Simulation summary

compound, symmetry, system, functional, remark, result
PtTi3Si4, "Pm, no. 6", -, DFT (r2SCAN), -, average DOS within approximately ±0.2 eV of the Fermi level 0.571 states/eV per atom
BiSbSeTe2, "P1, no. 1", -, HSE06@PBE, -, theoretical lowest direct band-gap energy E_dir 0.463 eV
Ti2RuBa3O9, "P4/mmm, no. 123", -, DFT (LDA), doubtful, magnetization M 0.0 μB per atom
zinc telluride, -, ε_biax = -1.2% in the (001) plane, revPBE+D3(BJ), -, min. optical phonon freq. at Γ (imag. as negative) 193.1 cm-1
Y2OSeTe, "R3m, no. 160", -, PBE+D3(BJ), -, E_form -2.2 eV per atom
Bi2GaTl, "P4/mmm, no. 123", "(001)-plane biaxial strain: +2%, cell clamped out of plane", PET-OMAD-S (machine-learned potential), -, strain energy 6.888 meV per atom; direction-averaged in-plane stress σip (positive for tension) 1.901 GPa
Ag2RhRu, "P4/mmm, no. 123", -, PET-OMat-S (machine-learned potential), -, second-order elastic constant C11 243.0 GPa; second-order elastic constant C12 17.49 GPa; second-order elastic constant C13 103.1 GPa; second-order elastic constant C33 197.1 GPa; second-order elastic constant C44 77.50 GPa
Fe6LuGe3Si3, "P-6m2, no. 187", -, DFT-PBE, -, average DOS within approximately ±0.4 eV of the Fermi level 0.813 states/eV per atom; spin polarisation near the Fermi level -45.58 %; maximum site-projected spin moment 1.209 Bohr magnetons
RbCsH2, "R-3m, no. 166", -, HSE06@PBE, -, theoretical bandgap 3.4 eV
Sn2SSe3, "P-3m1, no. 164", ordered P-3m1 structure with 12% unlike-atom pairs, PBE+D3(BJ), -, average volume per atom 25 Å³ per atom
Zn2CdMgS4, "P3m1, no. 156", +1.5% uniaxial strain parallel to [0001], DFT-PBEsol, -, average volume per atom 21 Å³ per atom
Ga5PAs4, "R3m, no. 160", -, DFT-PBE, -, directionally averaged hole effective mass (harmonic mean) 0.064 m_e